Computed values

Formula	Symmetry	Case	Functional	off-diagonal fraction κ<sub>OD</sub>/κ<sub>L</sub> at 300 K (phonon Boltzmann transport, MLFF) [%]	Γ<sub>4ph</sub>/Γ<sub>total</sub> of heat-carrying modes (300 K, BTE, ML potential) [%]	Phonon mean free path at which the normalized cumulative κ<sub>L</sub> reaches 0.5 (BTE with an MLFF, T = 300 K) [nm]	Lattice contribution to the a-axis thermal conductivity at 300 K (MLFF + BTE) [W m-1 K-1]	MLIP-based phonon thermal conductivity in the b direction at 300 K from Boltzmann transport theory [W m-1 K-1]	Lattice thermal conductivity κ<sub>L</sub> in the c direction at 300 K from the phonon BTE with a machine learning interatomic potential [W m-1 K-1]
magnesium metavanadate (MgV<sub>2</sub>O<sub>6</sub>)	C2/m, #12	temperature: 300	Boltzmann equation in PET-MAD, on a structure that the potential relaxed and DFT didn't	12.49	8.8	4.7	4.04	6.23	3.83
Cs<sub>3</sub>GaO<sub>3</sub>	P2<sub>1</sub>/c, #14	temperature: 300	Boltzmann equation in PET-MAD, on a structure that the potential relaxed and DFT didn't	39.35	10.7	3.4	0.56	0.48	0.53